r²SCAN on HSE06 geometries run on rutile SnO₂, Zn_Sn center, charge +1, spin 3/2, about Cs symmetry, nucleus: Sn with 6 O at 2.03 to 2.07 Å, 4.71 Å from the atom with the most spin, mean of 2 alike (remark: a lower, rearranged state exists; the isotropic part lacks core polarization) finished: isotropic component of the tin-119 hyperfine tensor = 13.7 MHz, axial component b of the tin-119 hyperfine tensor (A∥ = A_iso + 2b) = 0.08 MHz
DD-PBE0 on HSE06 geometries run on zinc-blende GaAs [F4̄3m], Sn_Ga–As_Ga center, charge 0, spin 1/2, about Cs symmetry, nucleus: Sn with 4 As at 2.57 to 2.61 Å, part of the defect, 4.87 Å from the atom with the most spin (remark: rough, as it's sensitive to the k-mesh; the isotropic part lacks core polarization) finished: isotropic component of the tin-119 hyperfine tensor = 2.69 MHz, axial component b of the tin-119 hyperfine tensor (A∥ = A_iso + 2b) = -2.89 MHz